crystal & space group & theory & electron band mass [m₀] \\
\hline
Rb2SnBr6 & I4/m & r²SCAN+rVV10 & 0.37 \\
ScMgYSe4 & Imma, #74 & r²SCAN+rVV10 & 0.51 \\
AgYTeS & P21, #4 & r²SCAN+rVV10 & 0.66 \\
Ti2NaN3 & Cmcm, #63 & DFT-r2SCAN & 0.20 \\
Sn2BaF10 & C2/c, #15 & DFT-r2SCAN & 0.69 \\
Pu3BaCs2O12 & P-1, #2 & DFT-r2SCAN & 7.00 \\
LiMgN2H18B3 & P63/m, #176 & DFT-r2SCAN & 0.86 \\
LiNaS & Pnma, #62 & DFT-r2SCAN & 0.35 \\
Y2OC2N4 & C2/c, #15 & DFT-r2SCAN & 1.60 \\
ScAg5F8 & C2, #5 & DFT-r2SCAN & 0.54 \\
InMgBiCl6 & P-31c, #163 & r²SCAN+rVV10 & 0.98 \\
SnMgTl2Se4 & I-42m, #121 & r²SCAN+rVV10 & 0.40 \\